* Zr2Ti2CN3 (R3m): GGA-PBEsol N(E) within ~0.4 eV of E_F 0.329 states/eV per atom
* ZnSnAs2 (R3m), C(As) center (next to 1 Sn and 3 Zn), 1 of 14 replaced: r²SCAN N(E) within ~0.4 eV of E_F 0.158 states/eV per atom
* In2Ga3Sb5 (Cm), V(Sb)[0] center (site 1 of 5), supercell size: 30 atoms: r²SCAN N(E) within ~0.4 eV of E_F 0.151 states/eV per atom
* HfZrN2 (P-1), Sc(Zr) center, 1 of 8 replaced: GGA-PBE N(E) within ~0.4 eV of E_F 0.307 states/eV per atom